We ran RPA@PBEsol//r2SCAN+rVV10 on InMe3 adsorbed on Si(100)-(2×1), with one Cl on each dimer atom (intact molecule, surface coverage 0.85 nm^-2) (remark: not checked against measurements; at best metastable, as a reacted form is lower in r2SCAN+rVV10) and found that its adsorption energy (negative if bound) is -0.32 eV.